the reaction Al(CH3CH(CH2)CH3)* → Al* + CH3CH(CH2)CH3* on Al-terminated γ-TiAl(110) was studied in harmonic transition-state theory on RPBE//rev-vdW-DF2, where its log10 k_fwd (s⁻¹) at 200 °C equals -1.2, its log10 k_fwd (s⁻¹) at 300 °C equals 1.3, its log10 k_fwd (s⁻¹) at 400 °C equals 3.0 and its log₁₀(k_−1/s⁻¹), reverse step, per site with θ = 1 for each reacting adsorbate, T = 300 °C equals 10.6. gaseous SeF3 (name: selenium trifluoride) was studied in ωB97X-D3(BJ), where its harmonic vibrational frequency of mode 1 of 6 (ascending order) equals 88 cm-1, its harmonic vibrational frequency of mode 2 of 6 (ascending order) equals 262 cm-1, its harmonic vibrational frequency of mode 3 of 6 (ascending order) equals 380 cm-1, its harmonic vibrational frequency of mode 4 of 6 (ascending order) equals 584 cm-1, its harmonic vibrational frequency of mode 5 of 6 (ascending order) equals 612 cm-1 and its harmonic vibrational frequency of mode 6 of 6 (ascending order) equals 746 cm-1. Within hybrid DFT (HSE06), a-In-Ga-O (In:Ga = 3:1) containing an O_i defect (average over sites) (remark: a learned potential made the glass; not checked against measurements, and a related check on crystals missed; the RPA puts such levels lower in energy) is found to have a transition level (0/2-) below E_c of 0.61 eV. Within transition-state theory on rev-vdW-DF2//r2SCAN+rVV10, the reaction Ru(tmm)(CO)3 → Ru(tmm)(CO)2* + CO (Ru(tmm)(CO)3 = tricarbonyl(trimethylenemethane)ruthenium) at a full inhibitor layer of bis(dimethylamino)dimethylsilane (bound by SiMe2(NMe2)2 + H* → SiC4H12N* + C2H7N; 1.9 per nm²), less one molecule per cell, on model ruthenium native oxide, disordered RuO2 on Ru(0001), OH density 3.8 per nm² (1.57 nm² slab cell, gas phase at 10 Pa) (remark: not checked against measurements; an unconfirmed saddle; its electronic state is in doubt; one patch of a glass that a learned potential made; with estimated vibrations) is found to have a log10 of the rate constant from the adsorbed state in s⁻¹ at 250 °C of -2.0.